We ran r2SCAN on Ta6O [C2/m] (+2.4% biaxial strain in (001), no Poisson relaxation) and found that its density of states N(E) averaged over approximately EF ± 0.2 eV is 0.503 states/eV per atom, its strain energy per atom is 28.09 meV per atom and its half-trace of the in-plane stress tensor (compression negative) is 10.92 GPa.
We ran LDA (VWN) on Al4CuAg3 [P4/mmm] and found that its density of states N(E) averaged over approximately EF ± 0.2 eV is 0.362 states/eV per atom.
We ran HSE06 on MoWTa4 [P4/mmm] and found that its density of states N(E) averaged over approximately EF ± 0.2 eV is 0.777 states/eV per atom.
We ran r2SCAN on Ag2BC2 [I4/mmm] (in the Mg2BC2 lattice) and found that its density of states N(E) averaged over approximately EF ± 0.2 eV is 0.517 states/eV per atom.
We ran HSE06 on A15 GaV3 [Pm-3n] ((001) biaxial strain, ε = +3%) and found that its density of states N(E) averaged over approximately EF ± 0.2 eV is 0.873 states/eV per atom, its strain energy per atom is 0.580 meV per atom and its half-trace of the in-plane stress tensor (compression negative) is 4.174 GPa.
When Ag4La [I4/mmm] is calculated with MS-B86bl, the density of states N(E) averaged over approximately EF ± 0.2 eV is 0.417 states/eV per atom.
When AuCu2In [P4/mmm] (on the lattice of AuAg2In) is calculated with vdW-DF, the density of states N(E) averaged over approximately EF ± 0.2 eV is 0.317 states/eV per atom and the average Fermi velocity is 10.88 10⁵ m/s.
When Mg4TaO5 [I4/m] is calculated with r2SCAN, the density of states N(E) averaged over approximately EF ± 0.2 eV is 0.508 states/eV per atom.
When Sr2CuZn [R3m] (on the lattice of Sr2PtZn) is calculated with r2SCAN+SOC, the density of states N(E) averaged over approximately EF ± 0.2 eV is 0.673 states/eV per atom and the average Fermi velocity is 5.219 10⁵ m/s.
When Al2CuIr [Fm-3m] is calculated with r2SCAN, the density of states N(E) averaged over approximately EF ± 0.2 eV is 0.345 states/eV per atom, the average Fermi velocity is 8.508 10⁵ m/s, the Drude plasma energy ħω_p averaged over directions is 7.351 eV and the orientation-averaged ρλ product is 8.474 10⁻¹⁶ Ω m².
We ran r2SCAN on InV2 [I4/mmm] (uniaxially strained by -1.5% along [001]) and found that its density of states N(E) averaged over approximately EF ± 0.2 eV is 0.646 states/eV per atom, its average Fermi velocity is 3.734 10⁵ m/s, its Drude plasma energy ħω_p averaged over directions is 4.166 eV, its Drude plasma frequency for light polarized in the basal plane is 4.872 eV, its ωp ∥ c is 2.145 eV and its orientation-averaged ρλ product is 12.08 10⁻¹⁶ Ω m².
When TiNbAlC [P-6m2] is calculated with HSE06, the density of states N(E) averaged over approximately EF ± 0.2 eV is 0.253 states/eV per atom.
When Hf2Ge [I4/mcm] (uniaxially strained by +3% along [100]) is calculated with r2SCAN (remark: doubtful), the density of states N(E) averaged over approximately EF ± 0.2 eV is 0.309 states/eV per atom.
When GaLuY2N [P4/mmm] (in the Y2ScGaN lattice) is calculated with OFR2, the density of states N(E) averaged over approximately EF ± 0.2 eV is 0.369 states/eV per atom.
When PtNb2 [I4/mcm] (under 3 GPa) is calculated with r2SCAN+SOC, the density of states N(E) averaged over approximately EF ± 0.2 eV is 0.836 states/eV per atom.
When CuV [P4/mmm] is calculated with WC (remark: doubtful), the density of states N(E) averaged over approximately EF ± 0.2 eV is 1.059 states/eV per atom.